{"formula": "cubic Nb3Mn", "sg": "Pm-3n, No. 223", "xc": "DFT (PBEsol)", "remark": "the magnetic order is undecided", "net moment [μB/atom]": 0.00}
{"formula": "Y2HfS5", "sg": "Pnma", "xc": "r2SCAN+rVV10", "net moment [μB/atom]": 0.00}
{"formula": "rhombohedral In3C", "sg": "R-3m, No. 166", "xc": "DFT (r2SCAN)", "net moment [μB/atom]": 0.00}
{"formula": "orthorhombic Cs2NiAs2", "sg": "Pmma, No. 51", "xc": "DFT (r2SCAN)", "net moment [μB/atom]": 0.00}
{"formula": "orthorhombic SiO(NO3)2", "sg": "Fmmm, No. 69", "xc": "r2SCAN+rVV10", "net moment [μB/atom]": 0.00}
{"formula": "orthorhombic Al5BiP4", "sg": "Amm2, No. 38", "xc": "r2SCAN+rVV10", "net moment [μB/atom]": 0.00}
{"formula": "Ag2RhHfO5", "sg": "P21", "xc": "DFT (r2SCAN)", "remark": "the magnetic order is undecided", "net moment [μB/atom]": 0.03}
{"formula": "orthorhombic KV4O10", "sg": "Pma2, No. 28", "xc": "r2SCAN+U", "net moment [μB/atom]": 0.00}
{"formula": "Sc3AsO6", "sg": "R-3", "xc": "r2SCAN+rVV10", "net moment [μB/atom]": 0.00}
{"formula": "orthorhombic Ir2VO7", "sg": "Immm, No. 71", "xc": "r2SCAN+rVV10", "remark": "the magnetic order is undecided", "net moment [μB/atom]": 0.04}
{"formula": "monoclinic YBiCo2Se5", "sg": "Cm, No. 8", "xc": "r2SCAN+rVV10", "net moment [μB/atom]": 0.00}
{"formula": "triclinic In5AlO4", "sg": "P-1, No. 2", "xc": "DFT (r2SCAN)", "net moment [μB/atom]": 0.00}